According to MACE-MPA-0 (machine-learned potential), a neutral gold-on-vanadium antisite (Au<sub>V</sub>) in VAu<sub>6</sub>Ag (No. 123) (vs. pure elements, 32 atoms/cell) has a defect formation enthalpy ΔH<sub>f</sub> of -0.36 eV.
According to rSCAN, a neutral P vacancy (site 3 of 3) in Mg5P8 (C2/m) (26-atom cell, P-rich) (remark: doubtful: it includes the strain energy of another functional's geometry) has a defect formation enthalpy ΔH<sub>f</sub> of 1.70 eV.
At the SevenNet-l3i5 (machine-learned potential) level, a neutral zirconium self-interstitial (Zr<sub>i</sub>) in K<sub>2</sub>ZrTaO<sub>6</sub> (No. 225) (vs. pure elements, 40 atoms/cell) shows a defect formation enthalpy ΔH<sub>f</sub> of -6.96 eV.
At the WC level, a neutral Ge vacancy in Sr3Ga3Ge2TaO14 (P321) (46-atom cell, from the pure elements) (remark: doubtful: it includes the strain energy of another functional's geometry) shows a defect formation enthalpy ΔH<sub>f</sub> of 9.62 eV.
At the PET-OMAD-S (machine-learned potential) level, a neutral Ge-on-Au antisite (4-fold site) in Ba2Au3Ga4Ge (P-4m2) (30-atom cell, from the pure elements) shows a defect formation enthalpy ΔH<sub>f</sub> of 0.20 eV.
According to AM05, a neutral magnesium vacancy defect (VMg) (site 1 of 3) in Mg<sub>3</sub>In<sub>2</sub>SnO<sub>8</sub> (No. 8) (vs. pure elements, 28 atoms/cell) (remark: doubtful: it includes the strain energy of another functional's geometry) has a defect formation enthalpy ΔH<sub>f</sub> of 8.77 eV.
According to r2SCAN, a neutral N interstitial in YCu3Al2 (P6/mmm) (36-atom cell, from the pure elements) has a defect formation enthalpy ΔH<sub>f</sub> of -0.80 eV.
According to LDA, a neutral nickel vacancy defect (VNi) (site 3 of 4) in Mn<sub>2</sub>PtNi<sub>9</sub> (No. 65) (vs. pure elements, 24 atoms/cell) (remark: doubtful: it includes the strain energy of another functional's geometry) has a defect formation enthalpy ΔH<sub>f</sub> of 2.30 eV.
According to PBEsol, a neutral tellurium vacancy defect (VTe) (5-fold site) in YTe<sub>2</sub> (No. 129) (Y-rich environment, 24 atoms per supercell) has a defect formation enthalpy ΔH<sub>f</sub> of 1.46 eV.
According to MACE-MPA-0 (machine-learned potential), a neutral aluminum vacancy defect (VAl) (site 4 of 4) in In<sub>2</sub>Al<sub>4</sub>P<sub>5</sub>Sb (No. 156) (vs. pure elements, 36 atoms/cell) has a defect formation enthalpy ΔH<sub>f</sub> of 3.64 eV.
According to r²SCAN+D4, a neutral potassium vacancy defect (VK) (site 2 of 2) in K<sub>2</sub>S<sub>2</sub>O<sub>5</sub> (No. 11) (vs. pure elements, 36 atoms/cell) (remark: doubtful: it includes the strain energy of another functional's geometry) has a defect formation enthalpy ΔH<sub>f</sub> of 4.54 eV.
At the r²SCAN+SOC level, a neutral lanthanum vacancy defect (VLa) in CaLaN<sub>4</sub> (No. 5) (vs. pure elements, 24 atoms/cell) (remark: doubtful: it includes the strain energy of another functional's geometry) shows a defect formation enthalpy ΔH<sub>f</sub> of 4.42 eV.
At the mBEEF level, a neutral B interstitial in CoGa5 (I4/mcm) (24-atom cell, Co-rich) (remark: doubtful: it includes the strain energy of another functional's geometry) shows a defect formation enthalpy ΔH<sub>f</sub> of 1.53 eV.
At the BEEF-vdW level, a neutral carbon self-interstitial (C<sub>i</sub>) in Y<sub>5</sub>C (No. 166) (Y-rich environment, 24 atoms per supercell) (remark: doubtful: it includes the strain energy of another functional's geometry) shows a defect formation enthalpy ΔH<sub>f</sub> of 0.20 eV.
At the PBEsol level, a neutral interstitial carbon atom (C<sub>i</sub>) in PtPd<sub>2</sub>Te<sub>6</sub> (No. 164) (vs. pure elements, 36 atoms/cell) shows a defect formation enthalpy ΔH<sub>f</sub> of 4.20 eV.
According to r2SCAN, a neutral zinc vacancy defect (VZn) in CaZnSi (No. 194) (vs. pure elements, 24 atoms/cell) has a defect formation enthalpy ΔH<sub>f</sub> of 1.68 eV.
According to r2SCAN, a neutral Ca vacancy in CaFe2Al3 (Cmcm) (24-atom cell, from the pure elements) (remark: doubtful: it includes the strain energy of another functional's geometry) has a defect formation enthalpy ΔH<sub>f</sub> of 2.54 eV.
At the r2SCAN level, a neutral bismuth-on-tellurium antisite (BiTe) (site 3 of 5) in a sheet of BiSb<sub>3</sub>SeTe<sub>5</sub> (vs. pure elements, 20 atoms/cell) (remark: doubtful: it includes the strain energy of another functional's geometry) shows a defect formation enthalpy ΔH<sub>f</sub> of 1.40 eV.
At the r²SCAN+D3(BJ) level, a neutral S vacancy (site 6 of 8) in NbWV2S8 (P3m1) (36-atom cell, from the pure elements) shows a defect formation enthalpy ΔH<sub>f</sub> of 1.61 eV.
According to HSE06, a neutral selenium vacancy defect (VSe) (site 2 of 5) in ordered CdSe<sub>0.875</sub>Te<sub>0.125</sub> (No. 6) (vs. pure elements, 32 atoms/cell) has a defect formation enthalpy ΔH<sub>f</sub> of 3.23 eV.
At the r2SCAN level, a neutral Zn vacancy in Fe2IrZn (Cmmm) (32-atom cell, from the pure elements) (remark: doubtful: it relaxed to a cell whose proportions differ from the given one's by over 8%) shows a defect formation enthalpy ΔH<sub>f</sub> of 1.47 eV.
At the optB88-vdW level, a neutral selenium vacancy defect (VSe) (site 1 of 2) in Ga<sub>2</sub>SSe<sub>2</sub> (No. 9) (vs. pure elements, 30 atoms/cell) (remark: doubtful: it includes the strain energy of another functional's geometry) shows a defect formation enthalpy ΔH<sub>f</sub> of 2.38 eV.
According to r2SCAN, a neutral calcium vacancy defect (VCa) in CaLa<sub>2</sub>Se<sub>4</sub> (No. 10) (vs. pure elements, 28 atoms/cell) has a defect formation enthalpy ΔH<sub>f</sub> of 6.62 eV.
At the LDA level, a neutral nitrogen vacancy defect (VN) (site 2 of 5) in InAl<sub>5</sub>N<sub>5</sub>P (No. 8) (vs. pure elements, 36 atoms/cell) (remark: doubtful: it includes the strain energy of another functional's geometry) shows a defect formation enthalpy ΔH<sub>f</sub> of 5.05 eV.